Within r²SCAN, an isolated Sb solute atom in Ti5Sn3 (P6_3/mcm, no. 193) is found to have a ΔH_sol(Sb on Sn site) of -0.97 eV, an enthalpy of solution of Sb substituting for Sn at the solubility limit of 0.26 eV and a volume change per Sb atom substituting for Sn of 0.2 Å³.